AlB2-type yttrium diboride, K$_\text{Y}$, 1 in 8 by r2SCAN+SOC -> energy of substitution 5.29 eV
ScInN2 (space group Pmc21), Sn substituting for Sc, 1 in 8 by DFT-PBEsol -> energy of substitution 4.04 eV
trigonal Mg$_3$Nb$_6$O$_{11}$ (magnesium niobium oxide) (space group P-3m1), Si$_\text{O}$ (next to 1 Mg and 3 Nb), 1 in 22 by DFT-PBEsol -> energy of substitution 7.36 eV
cubic potassium cesium antimonide, Na$_\text{Cs}$, 1 in 8 by DFT-PBEsol -> energy of substitution 0.47 eV
monoclinic intermetallic Y$_3$Ag$_3$Ga$_8$ (space group C2/m), Zr$_\text{Y}$ (17-fold site), 1 in 6 by DFT-PBEsol -> energy of substitution 1.11 eV
monoclinic ordered In$_{0.125}$Ga$_{0.875}$P$_{0.625}$As$_{0.375}$ (space group Pm), Si$_\text{Ga}$ (site 2 of 7), 1 in 28 by rev-vdW-DF2 (remark: doubtful: it includes the strain energy of another functional's geometry) -> energy of substitution 0.99 eV
cubic Ca$_3$Ru$_4$Ge$_4$ (calcium ruthenium germanide) (space group I-43m), Si$_\text{Ge}$, 1 in 12 by DFT-r2SCAN -> energy of substitution -0.44 eV
TiCoNiCu (space group F-43m), Pt substituting for Ni, 1 in 8 by r2SCAN+rVV10 -> energy of substitution -0.76 eV
cubic NbSi (niobium silicide) (space group P2$_1$3), Ta$_\text{Nb}$, 1 in 16 by DFT-r2SCAN -> energy of substitution 0.03 eV
rhombohedral ordered In$_{0.125}$Ga$_{0.5}$Al$_{0.375}$Sb (space group R3m), Cd$_\text{Ga}$ (site 4 of 4), 1 in 16 by DFT-r2SCAN -> energy of substitution 0.69 eV
orthorhombic intermetallic BaIr$_2$Sn$_2$ (space group Cmme), Pt$_\text{Ir}$ (4-fold site), 1 in 12 by PET-OMat-S (machine-learned potential) -> energy of substitution -0.68 eV
monoclinic MgCuInTe$_3$ (magnesium copper indium telluride) (space group Cm), Ga$_\text{In}$, 1 in 6 by PET-OMAD-S (machine-learned potential) -> energy of substitution 0.04 eV
trigonal HfMoSi (hafnium molybdenum silicide) (space group P31m), W$_\text{Mo}$, 1 in 9 by DFT-PBEsol -> energy of substitution 0.31 eV
monoclinic ordered CdS$_{0.2}$Te$_{0.8}$ (space group Cm), Se$_\text{Te}$ (site 4 of 4), 1 in 12 by PET-MAD-S 1.6 (machine-learned potential) -> energy of substitution -0.33 eV
rhombohedral CaLa$_2$HfO$_6$ (calcium lanthanum hafnium oxide) (space group R3), Bi$_\text{Hf}$, 1 in 4 by WC (remark: doubtful: it includes the strain energy of another functional's geometry) -> energy of substitution 8.77 eV
RhCoAl2 (space group Fm-3m), Fe substituting for Co, 1 in 8 by mBEEF (remark: doubtful: it includes the strain energy of another functional's geometry) -> energy of substitution 0.25 eV
MnAg3Se4 (space group I-42m), Mo substituting for Mn, 1 in 4 by DFT-PBEsol -> energy of substitution -0.14 eV
Hf2NiSi3 (space group Fmmm), Sn substituting for Si (site 1 of 2), 1 in 18 by DFT-PBEsol -> energy of substitution 2.16 eV
trigonal Zn$_3$Be$_3$SeTe$_5$ (space group P3m1), Bi$_\text{Te}$ (site 5 of 5), 1 in 15 by BEEF-vdW -> energy of substitution 1.76 eV
hexagonal ordered Zr$_2$CTe$_{0.5}$Se$_{0.5}$ (space group P-6m2), Sn$_\text{Zr}$ (site 1 of 2), 1 in 16 by DFT-HSE06 -> energy of substitution 5.62 eV
In4Sn (space group C2/m), Pb substituting for Sn, 1 in 6 by vdW-DF3-opt1 (remark: doubtful: it includes the strain energy of another functional's geometry) -> energy of substitution 0.23 eV
TlGaF6 (space group R-3), Zn substituting for Ga, 1 in 4 by DFT-HSE06 (remark: doubtful: it includes the strain energy of another functional's geometry) -> energy of substitution 5.21 eV
γ′-Co$_3$Ta, Li$_\text{Co}$, 1 in 24 by BLYP (remark: doubtful: it includes the strain energy of another functional's geometry) -> energy of substitution 0.66 eV
tetragonal intermetallic PtPb$_2$ (space group I4/mcm), Bi$_\text{Pb}$, 1 in 16 by SevenNet-l3i5 (machine-learned potential) -> energy of substitution -0.10 eV